First-principles data

| Formula | System | Theory | Remark | BDE at 0 K [eV] |
|---|---|---|---|---|
| gas-phase Cu(O2CH)2 fragmentation yielding Cu(O2CH) and O2CH | - | B2GP-PLYP-D3(BJ)//ωB97X-D3(BJ) | not checked against measurements | 3.13 |
| gas-phase dissociation guan → (CH3)2CHNC(N(CH3)2)NC(CH3)2 + H | parent molecule: the neutral radical of the N,N'-diisopropyl-2-dimethylamidoguanidinato ligand | r²SCAN-D4//ωB97X-D3(BJ) | not checked against measurements | 1.23 |
| gas-phase Ti(OH)3 fragmentation yielding Ti(OH)2 and OH | - | PBE0-D3(BJ)//ωB97X-D3(BJ) | not checked against measurements | 4.96 |
| gas-phase dissociation BCl2(OSiMe3) → BCl2 + OSiMe3 | - | B2GP-PLYP-D3(BJ)//ωB97X-D3(BJ) | not checked against measurements | 6.53 |
| gas-phase atomization of AlF to Al + F | - | PBE0-D3(BJ)//ωB97X-D3(BJ) | not checked against measurements | 6.70 |
| gas-phase dissociation Ta(iPr)Cl4 → TaCl4 + iPr | - | PBE0-D3(BJ)//ωB97X-D3(BJ) | not checked against measurements | 2.02 |
| gas-phase dissociation GeMe3(CF3) → GeMe3 + CF3 | - | B2GP-PLYP-D3(BJ)//ωB97X-D3(BJ) | not checked against measurements | 3.52 |
| the gas-phase dissociation Sb(NMe2) → Sb + NMe2 | - | r²SCAN-D4//ωB97X-D3(BJ) | not checked against measurements; a ground state's spin is unsure | 1.78 |